First-principles data

tetragonal calcium magnesium sulfide Ca3MgS4 (P4/mmm) / r²SCANh / theoretical minimum direct band gap: 3.42 eV / theoretical density: 2.59 g/cm3 / E_compound − E_competing phases: 44 meV per atom
K6(O2)Br4 (R-3c) / HSE06 / theoretical minimum direct band gap: 2.39 eV
triclinic yttrium bismuth gold oxide YBi7Au4O18 (P1) / HSE06 / theoretical minimum direct band gap: 2.50 eV
tetragonal Mg7Ge2Bi2 (P-4m2) / HSE06 / theoretical minimum direct band gap: 0.82 eV / theoretical band gap with SOC: 0.40 eV / theoretical density: 4.29 g/cm3 / E_compound − E_competing phases: 21 meV per atom
Zr8Ir5Ag3Sn6Sb2 (I-43m) / HSEsol / theoretical minimum direct band gap: 1.17 eV / theoretical band gap with SOC: 0.95 eV / theoretical density: 9.76 g/cm3 / E_compound − E_competing phases: 5 meV per atom
CsRbPb2 (I41/acd) / HSE06 / theoretical minimum direct band gap: 0.78 eV / theoretical band gap with SOC: 0.76 eV
orthorhombic cadmium zinc antimonide CdZn2Sb3 (Pnnm) / HSE06 / theoretical minimum direct band gap: 0.37 eV
trigonal lutetium copper scandium oxide LuCu2ScO4 (P-3m1) / r²SCAN+U / theoretical minimum direct band gap: 3.25 eV / theoretical band gap with SOC: 3.07 eV